Relaxed structures from a DFT study of Sb at the Σ7 (321)[-111] symmetric tilt grain boundary in bcc Mo

They can include metastable forms and reference structures, such as a clean host or a free molecule. Learned potentials proposed many of the starting structures, and made any amorphous part.

A periodic cell (Mo149Sb), relaxed in r2SCAN with the first 20 atoms held:
150
Lattice="7.2764 6.8065 0 -6.3669 6.8065 0 0 0 25.7458" pbc="T T T"
Mo -0.894 1.156 0.536
Mo -4.533 7.961 0.536
Mo -1.804 7.962 0.536
Mo 0.925 7.962 0.536
Mo 3.654 7.962 0.536
Mo -1.869 3.673 0.943
Mo 0.859 3.672 0.943
Mo 3.588 3.673 0.943
Mo -0.05 10.479 0.943
Mo 2.678 10.479 0.943
Mo 0.036 1.312 23.963
Mo -3.602 8.119 23.963
Mo -0.873 8.119 23.963
Mo 1.855 8.119 23.963
Mo 4.584 8.119 23.963
Mo -2.767 5.698 24.999
Mo -0.039 5.698 24.999
Mo 2.69 5.698 24.999
Mo 5.419 5.698 24.999
Mo 1.78 12.504 24.999
Mo -5.475 5.982 2.042
Mo -2.747 5.982 2.042
Mo -0.019 5.981 2.041
Mo 2.71 5.983 2.042
Mo 5.439 5.981 2.039
Mo -0.021 1.657 2.898
Mo -3.659 8.463 2.899
Mo -0.929 8.463 2.898
Mo 1.799 8.463 2.9
Mo 4.527 8.464 2.898
Mo -3.652 4.04 3.634
Mo -0.923 4.038 3.631
Mo 1.804 4.04 3.633
Mo -1.833 10.846 3.633
Mo 0.896 10.847 3.631
Mo -4.581 6.463 4.538
Mo -1.852 6.464 4.537
Mo 0.875 6.463 4.538
Mo 3.604 6.463 4.537
Mo 6.332 6.464 4.536
Mo -1.855 2.092 5.37
Mo 0.877 2.093 5.371
Mo -2.76 8.898 5.367
Mo -0.033 8.898 5.37
Mo 2.694 8.898 5.369
Mo -2.752 4.503 6.191
Mo -0.027 4.505 6.194
Mo 2.702 4.503 6.191
Mo -0.938 11.31 6.189
Mo 1.793 11.309 6.19
Mo -0.034 0.129 7.041
Mo -3.668 6.935 7.043
Mo 1.789 6.935 7.049
Mo 4.515 6.936 7.045
Mo -0.94 6.934 7.051
Mo -0.942 2.549 7.907
Mo 1.787 2.548 7.904
Mo -1.853 9.355 7.908
Mo 0.877 9.355 7.904
Mo 3.601 9.358 7.908
Mo -4.578 4.964 8.702
Mo -1.845 4.962 8.717
Mo 0.881 4.961 8.717
Mo 3.602 4.967 8.713
Mo -0.034 11.769 8.705
Mo -5.48 7.405 9.552
Mo -2.747 7.398 9.559
Mo -0.016 7.398 9.563
Mo 2.7 7.404 9.563
Mo 5.428 7.412 9.553
Mo -2.768 3.007 10.49
Mo -0.047 2.998 10.489
Mo 2.679 3 10.498
Mo -0.941 9.812 10.472
Mo 1.779 9.813 10.498
Mo -3.683 5.379 11.137
Mo 4.491 5.392 11.128
Mo 0.85 12.192 11.116
Mo -0.94 5.372 11.159
Mo 1.769 5.368 11.171
Mo -4.588 7.84 12.047
Mo -1.83 7.879 12.028
Mo -0.928 1.061 12.075
Mo 0.915 7.895 12.082
Mo 3.64 7.886 12.085
Mo 3.557 3.369 13.207
Mo 5.426 5.77 13.448
Mo 1.762 12.544 13.437
Mo 0.881 3.282 13.47
Mo -2.802 5.738 13.451
Mo -0.066 5.824 13.488
Mo 2.676 5.82 13.473
Mo 0.063 10.027 13.64
Mo 2.752 10.003 13.628
Mo -1.802 3.243 13.661
Sb -1.768 7.906 14.828
Mo -0.862 0.945 14.892
Mo -4.585 7.725 14.88
Mo 3.685 7.747 14.926
Mo 1.02 7.761 14.955
Mo -3.642 5.184 15.783
Mo -0.903 5.195 15.799
Mo 1.844 5.196 15.786
Mo 4.566 5.197 15.771
Mo 0.919 12.002 15.779
Mo 0.012 2.837 16.482
Mo 2.745 2.813 16.469
Mo 1.861 9.643 16.527
Mo 4.564 9.62 16.499
Mo -0.834 9.673 16.622
Mo -5.43 7.178 17.394
Mo -2.71 7.159 17.43
Mo 0.033 7.173 17.417
Mo 2.775 7.17 17.424
Mo 5.498 7.183 17.403
Mo 0.948 4.716 18.24
Mo 3.669 4.736 18.249
Mo -1.795 4.719 18.253
Mo 0.036 11.547 18.262
Mo 2.754 11.535 18.255
Mo 1.837 2.307 19.045
Mo -0.887 2.302 19.056
Mo -1.8 9.106 19.074
Mo 0.944 9.106 19.088
Mo 3.662 9.103 19.069
Mo -3.613 6.657 19.918
Mo -0.885 6.651 19.929
Mo 1.834 6.655 19.916
Mo 4.571 6.654 19.926
Mo 0.936 13.474 19.923
Mo -2.706 4.214 20.789
Mo 0.025 4.211 20.786
Mo 2.749 4.211 20.788
Mo -0.887 11.022 20.794
Mo 1.843 11.024 20.791
Mo 0.921 1.795 21.569
Mo -2.724 8.607 21.57
Mo 0.01 8.605 21.577
Mo 2.743 8.604 21.579
Mo 5.469 8.608 21.577
Mo -4.542 6.123 22.439
Mo -1.813 6.125 22.428
Mo 0.917 6.122 22.433
Mo 3.643 6.124 22.432
Mo 6.373 6.125 22.435
Mo -0.915 3.738 23.398
Mo 1.813 3.738 23.403
Mo -1.825 10.544 23.403
Mo 0.902 10.543 23.405
Mo 3.632 10.546 23.403

A slab (Mo149Sb), relaxed in r2SCAN with the first 20 atoms held:
150
Lattice="7.2764 6.8065 0 -6.3669 6.8065 0 0 0 37.22" pbc="T T F"
Mo 0.014 1.483 17.141
Mo -3.624 8.29 17.141
Mo -0.895 8.29 17.141
Mo 1.833 8.29 17.141
Mo 4.562 8.29 17.141
Mo -2.746 5.765 18.059
Mo -0.018 5.765 18.059
Mo 2.711 5.765 18.059
Mo 5.44 5.765 18.059
Mo 1.801 12.571 18.059
Mo -0.871 1.008 19.441
Mo -4.51 7.814 19.441
Mo -1.781 7.814 19.441
Mo 0.948 7.814 19.441
Mo 3.676 7.814 19.441
Mo -1.858 3.556 19.504
Mo 0.871 3.555 19.504
Mo 3.599 3.556 19.504
Mo -0.039 10.362 19.504
Mo 2.69 10.362 19.504
Mo -2.734 5.774 6.504
Mo -0.005 5.774 6.504
Mo 2.724 5.774 6.504
Mo 5.452 5.774 6.504
Mo 1.814 12.581 6.504
Mo -1.852 3.375 7.246
Mo 0.877 3.375 7.246
Mo 3.605 3.375 7.246
Mo -0.033 10.181 7.246
Mo 2.696 10.182 7.246
Mo -4.536 7.757 7.955
Mo -1.808 7.757 7.955
Mo 0.921 7.757 7.955
Mo 3.65 7.757 7.955
Mo 6.378 7.757 7.955
Mo -3.6 5.328 8.821
Mo -0.872 5.328 8.821
Mo 1.857 5.329 8.821
Mo 4.586 5.328 8.821
Mo 0.947 12.135 8.821
Mo -2.687 2.898 9.653
Mo 0.042 2.898 9.653
Mo 2.77 2.898 9.653
Mo -0.868 9.704 9.653
Mo 1.861 9.704 9.653
Mo -5.423 7.271 10.501
Mo -2.695 7.271 10.501
Mo 0.034 7.271 10.501
Mo 2.762 7.271 10.501
Mo 5.491 7.271 10.501
Mo -1.807 4.832 11.369
Mo 0.922 4.832 11.369
Mo 3.651 4.832 11.369
Mo 0.012 11.638 11.369
Mo 2.741 11.638 11.369
Mo -0.898 2.402 12.2
Mo 1.83 2.402 12.2
Mo -1.808 9.209 12.2
Mo 0.921 9.209 12.2
Mo 3.649 9.209 12.2
Mo -3.63 6.78 13.039
Mo -0.901 6.78 13.04
Mo 1.827 6.78 13.04
Mo 4.556 6.78 13.04
Mo 0.918 13.586 13.039
Mo -2.714 4.348 13.892
Mo 0.015 4.348 13.892
Mo 2.743 4.347 13.892
Mo -0.895 11.154 13.892
Mo 1.834 11.154 13.892
Mo 0.92 1.927 14.705
Mo -2.718 8.734 14.705
Mo 0.01 8.734 14.705
Mo 2.739 8.734 14.705
Mo 5.468 8.734 14.705
Mo -4.546 6.284 15.543
Mo -1.817 6.285 15.543
Mo 0.912 6.285 15.543
Mo 3.641 6.285 15.543
Mo 6.369 6.285 15.543
Mo -0.895 3.864 16.473
Mo 1.834 3.864 16.474
Mo -1.805 10.67 16.474
Mo 0.924 10.67 16.474
Mo 3.653 10.67 16.474
Mo -2.743 5.807 20.861
Mo -0.021 5.809 20.867
Mo 2.709 5.81 20.867
Mo 5.438 5.811 20.866
Mo 1.799 12.62 20.873
Mo 0.004 1.532 21.751
Mo -3.632 8.338 21.752
Mo -0.906 8.336 21.755
Mo 1.824 8.336 21.753
Mo 4.553 8.338 21.751
Mo -3.628 3.906 22.44
Mo -0.899 3.906 22.445
Mo 1.83 3.905 22.439
Mo -1.809 10.711 22.442
Mo 0.919 10.71 22.441
Mo -4.561 6.33 23.354
Mo -1.836 6.332 23.37
Mo 0.897 6.333 23.367
Mo 3.625 6.331 23.363
Mo 6.352 6.332 23.363
Mo -1.83 1.97 24.188
Mo 0.903 1.965 24.193
Mo -2.74 8.776 24.199
Mo -0.011 8.775 24.193
Mo 2.72 8.774 24.189
Mo -2.735 4.389 25.009
Mo -0.002 4.384 25.003
Mo 2.725 4.385 25.003
Mo -0.914 11.188 25.009
Mo 1.815 11.194 25.008
Mo 0.001 0.012 25.855
Mo -3.642 6.816 25.873
Mo -0.914 6.817 25.862
Mo 1.81 6.818 25.861
Mo 4.544 6.815 25.857
Mo -0.894 2.458 26.72
Mo 1.838 2.457 26.739
Mo -1.806 9.257 26.721
Mo 0.928 9.27 26.717
Mo 3.653 9.262 26.718
Mo -4.516 4.884 27.585
Mo -1.787 4.876 27.564
Mo 0.947 4.868 27.564
Mo 3.666 4.876 27.561
Mo 0.023 11.682 27.558
Mo -5.469 7.306 28.388
Mo -2.731 7.314 28.384
Mo -0.002 7.314 28.406
Mo 2.744 7.314 28.394
Mo 5.468 7.314 28.396
Mo -2.739 2.933 29.267
Mo -0.014 2.936 29.261
Mo 2.746 2.911 29.282
Mo -0.883 9.755 29.253
Mo 1.828 9.755 29.264
Mo -0.901 5.328 29.94
Mo -3.66 5.38 29.975
Mo 1.785 5.351 29.962
Mo 4.491 5.373 29.97
Mo 0.85 12.165 29.971
Mo 6.316 7.748 30.742
Mo -4.744 7.752 30.716
Mo 0.895 7.763 30.689
Mo 3.606 7.757 30.71
Sb -1.961 7.806 31.145

A slab (Mo150Sb), relaxed in r2SCAN with the first 20 atoms held:
151
Lattice="7.2764 6.8065 0 -6.3669 6.8065 0 0 0 37.22" pbc="T T F"
Mo 0.014 1.483 17.141
Mo -3.624 8.29 17.141
Mo -0.895 8.29 17.141
Mo 1.833 8.29 17.141
Mo 4.562 8.29 17.141
Mo -2.746 5.765 18.059
Mo -0.018 5.765 18.059
Mo 2.711 5.765 18.059
Mo 5.44 5.765 18.059
Mo 1.801 12.571 18.059
Mo -0.871 1.008 19.441
Mo -4.51 7.814 19.441
Mo -1.781 7.814 19.441
Mo 0.948 7.814 19.441
Mo 3.676 7.814 19.441
Mo -1.858 3.556 19.504
Mo 0.871 3.555 19.504
Mo 3.599 3.556 19.504
Mo -0.039 10.362 19.504
Mo 2.69 10.362 19.504
Mo -2.734 5.775 6.503
Mo -0.005 5.775 6.503
Mo 2.723 5.775 6.503
Mo 5.452 5.775 6.503
Mo 1.814 12.581 6.503
Mo -1.852 3.375 7.245
Mo 0.877 3.375 7.245
Mo 3.605 3.375 7.245
Mo -0.033 10.182 7.245
Mo 2.696 10.182 7.245
Mo -4.536 7.758 7.955
Mo -1.808 7.758 7.955
Mo 0.921 7.758 7.955
Mo 3.65 7.758 7.955
Mo 6.378 7.758 7.955
Mo -3.6 5.329 8.82
Mo -0.871 5.329 8.82
Mo 1.857 5.329 8.82
Mo 4.586 5.329 8.82
Mo 0.948 12.135 8.82
Mo -2.687 2.898 9.653
Mo 0.042 2.898 9.653
Mo 2.771 2.898 9.653
Mo -0.867 9.704 9.653
Mo 1.861 9.704 9.653
Mo -5.423 7.271 10.501
Mo -2.694 7.271 10.501
Mo 0.034 7.271 10.501
Mo 2.763 7.271 10.501
Mo 5.492 7.271 10.501
Mo -1.806 4.832 11.369
Mo 0.922 4.832 11.369
Mo 3.651 4.832 11.369
Mo 0.013 11.638 11.369
Mo 2.741 11.638 11.369
Mo -0.898 2.402 12.2
Mo 1.831 2.402 12.2
Mo -1.808 9.209 12.2
Mo 0.921 9.209 12.2
Mo 3.65 9.209 12.2
Mo -3.63 6.78 13.039
Mo -0.901 6.78 13.039
Mo 1.828 6.78 13.039
Mo 4.556 6.78 13.039
Mo 0.918 13.586 13.039
Mo -2.714 4.348 13.892
Mo 0.015 4.348 13.891
Mo 2.744 4.348 13.892
Mo -0.895 11.154 13.892
Mo 1.834 11.154 13.892
Mo 0.92 1.928 14.705
Mo -2.718 8.734 14.705
Mo 0.011 8.734 14.705
Mo 2.74 8.734 14.705
Mo 5.468 8.734 14.705
Mo -4.545 6.285 15.542
Mo -1.817 6.285 15.543
Mo 0.912 6.285 15.543
Mo 3.64 6.285 15.543
Mo 6.369 6.285 15.542
Mo -0.895 3.864 16.474
Mo 1.834 3.864 16.473
Mo -1.804 10.671 16.473
Mo 0.925 10.671 16.473
Mo 3.654 10.67 16.474
Mo -2.749 5.81 20.867
Mo -0.02 5.81 20.866
Mo 2.709 5.809 20.867
Mo 5.437 5.809 20.867
Mo 1.796 12.616 20.867
Mo 0.005 1.53 21.752
Mo -3.63 8.336 21.752
Mo -0.902 8.336 21.753
Mo 1.824 8.336 21.752
Mo 4.552 8.336 21.751
Mo -3.629 3.906 22.434
Mo -0.899 3.905 22.438
Mo 1.829 3.905 22.442
Mo -1.809 10.711 22.441
Mo 0.919 10.712 22.44
Mo -4.561 6.333 23.366
Mo -1.831 6.329 23.366
Mo 0.896 6.33 23.367
Mo 3.623 6.329 23.366
Mo 6.353 6.33 23.366
Mo -1.83 1.971 24.188
Mo 0.906 1.969 24.184
Mo -2.735 8.776 24.192
Mo -0.013 8.775 24.196
Mo 2.716 8.774 24.19
Mo -2.735 4.392 24.999
Mo 0.001 4.387 25.009
Mo 2.727 4.382 25.012
Mo -0.913 11.191 25.011
Mo 1.816 11.192 25.004
Mo -0.003 0.012 25.86
Mo -3.64 6.821 25.86
Mo -0.917 6.817 25.862
Mo 1.812 6.817 25.867
Mo 4.542 6.81 25.86
Mo -0.901 2.444 26.69
Mo 1.843 2.45 26.73
Mo -1.809 9.262 26.74
Mo 0.917 9.263 26.723
Mo 3.649 9.26 26.718
Mo -4.523 4.88 27.563
Mo -1.789 4.883 27.566
Mo 0.939 4.882 27.562
Mo 3.657 4.882 27.578
Mo 0.024 11.69 27.573
Mo -5.431 7.299 28.394
Mo -2.697 7.297 28.414
Mo 0.025 7.309 28.418
Mo 2.758 7.336 28.382
Mo 5.473 7.313 28.396
Mo -0.038 2.909 29.17
Mo 4.526 9.744 29.241
Mo 2.743 2.939 29.338
Mo -0.922 9.747 29.284
Mo 1.798 9.74 29.268
Mo -3.661 5.306 29.98
Mo -0.958 5.334 30.038
Mo 1.789 5.389 30.016
Mo 4.517 5.384 29.989
Mo 0.857 12.193 29.986
Mo -4.537 7.722 30.725
Mo -1.842 7.726 30.74
Mo 0.886 7.769 30.722
Mo 3.643 7.778 30.705
Mo 6.332 7.811 30.757
Sb 0.909 3.389 31.764

A slab (Mo149Sb), relaxed in r2SCAN with the first 20 atoms held:
150
Lattice="7.2764 6.8065 0 -6.3669 6.8065 0 0 0 37.22" pbc="T T F"
Mo 0.014 1.483 17.141
Mo -3.624 8.29 17.141
Mo -0.895 8.29 17.141
Mo 1.833 8.29 17.141
Mo 4.562 8.29 17.141
Mo -2.746 5.765 18.059
Mo -0.018 5.765 18.059
Mo 2.711 5.765 18.059
Mo 5.44 5.765 18.059
Mo 1.801 12.571 18.059
Mo -0.871 1.008 19.441
Mo -4.51 7.814 19.441
Mo -1.781 7.814 19.441
Mo 0.948 7.814 19.441
Mo 3.676 7.814 19.441
Mo -1.858 3.556 19.504
Mo 0.871 3.555 19.504
Mo 3.599 3.556 19.504
Mo -0.039 10.362 19.504
Mo 2.69 10.362 19.504
Mo -2.721 5.739 6.512
Mo 5.424 5.747 6.528
Mo -0.002 5.808 6.483
Mo 2.641 5.84 6.516
Mo 1.813 12.576 6.513
Sb -2.775 10.002 6.751
Mo -1.842 3.382 7.235
Mo 2.683 10.179 7.223
Mo 0.807 3.419 7.252
Mo 0.048 10.163 7.282
Mo 6.365 7.75 7.933
Mo -1.787 7.718 7.995
Mo -4.532 7.766 7.951
Mo 0.927 7.755 7.966
Mo 3.639 7.773 7.956
Mo -3.6 5.319 8.821
Mo -0.873 5.332 8.836
Mo 1.864 5.321 8.835
Mo 4.581 5.323 8.817
Mo 0.955 12.14 8.822
Mo -2.69 2.898 9.651
Mo 0.033 2.899 9.659
Mo 2.768 2.897 9.674
Mo -0.881 9.715 9.659
Mo 1.869 9.708 9.675
Mo -5.426 7.275 10.482
Mo -2.694 7.272 10.503
Mo 0.037 7.266 10.516
Mo 2.762 7.274 10.508
Mo 5.487 7.262 10.494
Mo -1.808 4.836 11.37
Mo 0.92 4.836 11.372
Mo 3.646 4.835 11.373
Mo 0.011 11.643 11.37
Mo 2.741 11.64 11.37
Mo -0.893 2.406 12.199
Mo 1.836 2.407 12.186
Mo -1.807 9.211 12.204
Mo 0.916 9.212 12.197
Mo 3.661 9.205 12.203
Mo -3.632 6.785 13.035
Mo -0.9 6.781 13.042
Mo 1.829 6.782 13.045
Mo 4.557 6.779 13.038
Mo 0.917 13.592 13.035
Mo -2.715 4.35 13.894
Mo 0.018 4.342 13.888
Mo 2.743 4.348 13.891
Mo -0.894 11.155 13.893
Mo 1.835 11.153 13.891
Mo 0.918 1.927 14.714
Mo -2.722 8.735 14.699
Mo 0.011 8.736 14.705
Mo 2.739 8.735 14.707
Mo 5.468 8.733 14.706
Mo -4.547 6.284 15.542
Mo -1.817 6.284 15.541
Mo 0.91 6.285 15.544
Mo 3.64 6.284 15.544
Mo 6.369 6.283 15.543
Mo -0.897 3.864 16.477
Mo 1.832 3.863 16.474
Mo -1.805 10.669 16.474
Mo 0.924 10.671 16.473
Mo 3.653 10.67 16.474
Mo -2.75 5.81 20.866
Mo -0.02 5.81 20.867
Mo 2.709 5.809 20.866
Mo 5.438 5.809 20.865
Mo 1.799 12.615 20.867
Mo 0.005 1.531 21.751
Mo -3.633 8.338 21.753
Mo -0.904 8.337 21.752
Mo 1.825 8.337 21.752
Mo 4.554 8.337 21.752
Mo -3.628 3.906 22.44
Mo -0.9 3.907 22.439
Mo 1.829 3.906 22.44
Mo -1.809 10.713 22.44
Mo 0.919 10.712 22.44
Mo -4.562 6.332 23.366
Mo -1.833 6.332 23.366
Mo 0.896 6.332 23.366
Mo 3.624 6.332 23.366
Mo 6.353 6.332 23.366
Mo -1.83 1.971 24.19
Mo 0.898 1.971 24.19
Mo -2.74 8.777 24.19
Mo -0.011 8.777 24.19
Mo 2.718 8.777 24.19
Mo -2.734 4.385 25.006
Mo -0.005 4.386 25.006
Mo 2.723 4.386 25.006
Mo -0.915 11.192 25.006
Mo 1.814 11.192 25.006
Mo -0.007 0.011 25.859
Mo -3.646 6.818 25.859
Mo -0.917 6.818 25.859
Mo 1.812 6.817 25.859
Mo 4.54 6.817 25.859
Mo -0.896 2.453 26.722
Mo 1.833 2.453 26.721
Mo -1.805 9.26 26.721
Mo 0.923 9.26 26.721
Mo 3.652 9.26 26.722
Mo -4.525 4.879 27.568
Mo -1.796 4.879 27.568
Mo 0.932 4.879 27.568
Mo 3.661 4.879 27.568
Mo 0.023 11.685 27.568
Mo -5.441 7.314 28.402
Mo -2.712 7.314 28.402
Mo 0.017 7.314 28.402
Mo 2.745 7.314 28.402
Mo 5.474 7.314 28.402
Mo -2.735 2.933 29.27
Mo -0.007 2.933 29.27
Mo 2.722 2.933 29.27
Mo -0.916 9.74 29.27
Mo 1.812 9.74 29.27
Mo -3.695 5.358 29.975
Mo -0.967 5.359 29.975
Mo 1.762 5.359 29.975
Mo 4.49 5.359 29.975
Mo 0.852 12.165 29.975
Mo -4.577 7.757 30.719
Mo -1.848 7.757 30.719
Mo 0.881 7.757 30.719
Mo 3.609 7.757 30.719
Mo 6.338 7.757 30.719
